{"compound": "MoSSe", "space_group": "No. 187", "method": "PBE+D3(BJ)", "effective mass of electrons [mₑ]": 0.65}
{"compound": "ordered Hf0.5Zr0.5Se2", "system": "2D sheet, uniaxial Δa/a_0 = +3% at fixed transverse dimensions, with a the shortest lattice vector", "method": "rVV10", "effective mass of electrons [mₑ]": 0.31}
{"compound": "Ba2GaO6V", "space_group": "No. 25", "method": "WC", "remark": "doubtful", "effective mass of electrons [mₑ]": 1.04}
{"compound": "ordered W0.5Mo0.5O3", "space_group": "No. 4", "system": "-1% equibiaxial strain in (001)", "method": "PBEsol", "effective mass of electrons [mₑ]": 0.42}
{"compound": "O3SbSc", "space_group": "No. 99", "method": "r²SCAN", "effective mass of electrons [mₑ]": 0.31}
{"compound": "CoCrNa2O4", "space_group": "No. 164", "method": "PBEsol", "effective mass of electrons [mₑ]": 1.65}
{"compound": "Ca3SrNb2O9", "space_group": "P-3m1", "method": "BLYP", "effective mass of electrons [mₑ]": 0.79}
{"compound": "CdZnW2O8", "space_group": "P2", "system": "+1.6% biaxial strain in the (100) plane, other dimensions held", "method": "PBEsol", "remark": "doubtful", "effective mass of electrons [mₑ]": 1.71}
{"compound": "ordered Mg0.75Zn0.25Se", "space_group": "No. 156", "method": "PBE", "effective mass of electrons [mₑ]": 0.17}
{"compound": "CsI", "space_group": "No. 225", "method": "PBEsol", "effective mass of electrons [mₑ]": 0.34, "expt.": "CsI (CsCl type, Pm-3m): electron mass 0.96 m_e (polaron mass)"}
{"compound": "AlB3N4", "space_group": "No. 44", "system": "at a pressure of 1.5 GPa", "method": "GFN1-xTB (tight binding)", "effective mass of electrons [mₑ]": 0.92}
{"compound": "Sr2TiZrO6", "space_group": "I4/m", "method": "PBE", "remark": "doubtful", "effective mass of electrons [mₑ]": 0.78}
{"compound": "As2Ga4PSb", "space_group": "No. 8", "method": "rSCAN", "effective mass of electrons [mₑ]": 0.07}
{"compound": "CaO6Sn2Sr", "space_group": "No. 123", "system": "at a pressure of 8 GPa", "method": "RPBE", "effective mass of electrons [mₑ]": 0.23}
{"compound": "BaAlSiH", "space_group": "P3m1", "method": "PBE", "effective mass of electrons [mₑ]": 0.29}
{"compound": "O2Ti", "space_group": "No. 180", "method": "r²SCAN", "effective mass of electrons [mₑ]": 1.21, "expt.": "O2Ti (anatase, I41/amd): electron mass 1 m_e (approximate)"}